rev-vdW-DF2 gives an ordered monolayer of the sulfonic acid C12H26O3S (R-SO3H → RSO3* + ½ H2, R = dodecyl) on bare Co(0001) substrate (3.81 molecules/nm², 1 per cell) (remark: this kind of calculation missed its lab check; such tilts were far too large) a tail tilt angle θ from the surface normal of 51 °.
rev-vdW-DF2 gives an ordered monolayer of the phosphonic acid C4H11O3P (R-PO(OH)2 → RPO3H* + ½ H2, R = butyl) on bare Ag(111) substrate (3.47 molecules/nm², 1 per cell) (remark: this kind of calculation missed its lab check; such tilts were far too large) a tail tilt angle θ from the surface normal of 65 °.
rev-vdW-DF2 gives an ordered monolayer of the phosphonic acid C12H27O3P (R-PO(OH)2 → RPO3H* + ½ H2, R = dodecyl) on bare Rh(111) (4.02 molecules per nm², 1 per cell) (remark: this kind of calculation missed its lab check; such tilts were far too large) a tail tilt angle θ from the surface normal of 46 °.
rev-vdW-DF2 predicts that an ordered monolayer of the thiol C10H5F17S (R-SH → RS* + ½ H2, R = 1H,1H,2H,2H-perfluorodecyl) on bare Cu(111) substrate (2.6 molecules/nm², 1 per cell) (remark: this kind of calculation missed its lab check; without the metal adatoms that real thiolates bind; such tilts were far too large) has a tail tilt angle θ from the surface normal of 39 °.
rev-vdW-DF2 gives an ordered monolayer of the amine C4H11N (R-NH2 → RNH2*, R = butyl) on bare Ru(0001) substrate (3.97 molecules/nm², 1 per cell) (remark: this kind of calculation missed its lab check; such tilts were far too large) a tail tilt angle θ from the surface normal of 58 °.
rev-vdW-DF2 gives an ordered monolayer of the thiol C4H10S (R-SH → RS* + H*, R = butyl, H* on a surface anion) on bare wurtzite ZnO(10-10) (2.98 molecules/nm², 1 per cell) (remark: this kind of calculation missed its lab check; such tilts were far too large) a tail tilt angle θ from the surface normal of 93 °.
rev-vdW-DF2 gives an ordered monolayer of the thiol C18H38S (R-SH → RS* + ½ H2, R = octadecyl) on bare Mo(110) substrate (4.77 molecules/nm², 1 per cell) (remark: this kind of calculation missed its lab check; such tilts were far too large) a tail tilt angle θ from the surface normal of 34 °.
rev-vdW-DF2 gives an ordered monolayer of the aminosilane C8H21NSi (O-H* + R-SiMe2(NMe2) → O-SiMe2R* + HNMe2, R = butyl) on (0001) surface of β-Si3N4 with OH and NH coverages of 6.0 and 6.0 nm⁻² (2 molecules/nm², 1 per cell) (remark: this kind of calculation missed its lab check; such tilts were far too large) a tail tilt angle θ from the surface normal of 43 °.
rev-vdW-DF2 predicts that an ordered monolayer of the sulfonic acid C12H26O3S (R-SO3H → RSO3* + ½ H2, R = dodecyl) on bare W(110) substrate (4.72 molecules/nm², 1 per cell) (remark: this kind of calculation missed its lab check; such tilts were far too large) has a tail tilt angle θ from the surface normal of 34 °.
rev-vdW-DF2 predicts that an ordered monolayer of the amine C6H7N (R-NH2 → RNH2*, R = phenyl) on bare Cu2O(111) (3.23 molecules per nm², 1 per cell) (remark: this kind of calculation missed its lab check; such tilts were far too large; a non-stoichiometric surface may be more stable; includes a rearrangement of the surface) has a tail tilt angle θ from the surface normal of 51 °.
rev-vdW-DF2 predicts that an ordered monolayer of the thiol C12H23F3S (R-SH → RS* + H*, R = 12,12,12-trifluorododecyl, H* on a surface anion) on bare (-111)-oriented monoclinic HfO2 surface (2.29 molecules/nm², 1 per cell) (remark: this kind of calculation missed its lab check; such tilts were far too large) has a tail tilt angle θ from the surface normal of 66 °.
rev-vdW-DF2 gives an ordered monolayer of the phosphonic acid C4H11O3P (R-PO(OH)2 → RPO3H* + ½ H2, R = butyl) on bare Au(111) substrate (4.58 molecules/nm², 1 per cell) (remark: this kind of calculation missed its lab check; such tilts were far too large; without the herringbone reconstruction) a tail tilt angle θ from the surface normal of 42 °.
rev-vdW-DF2 gives an ordered monolayer of the silanetriol C10H7F17O3Si (O-H* + R-Si(OH)3 → O-Si(OH)2R* + H2O, R = 1H,1H,2H,2H-perfluorodecyl) on (0001)-oriented α-Al2O3 with a hydroxylated surface (15.3 bridging OH sites/nm²) (2.56 molecules/nm², 1 per cell) (remark: this kind of calculation missed its lab check; such tilts were far too large; the silanes aren't cross-linked) a tail tilt angle θ from the surface normal of 53 °.
rev-vdW-DF2 gives an ordered monolayer of the phosphonic acid C12H11O3P (R-PO(OH)2 → RPO3H* + H*, R = biphenyl-4-yl, H* on a surface anion) on bare (101)-oriented anatase TiO2 substrate (2.58 molecules/nm², 1 per cell) (remark: this kind of calculation missed its lab check; such tilts were far too large) a tail tilt angle θ from the surface normal of 46 °.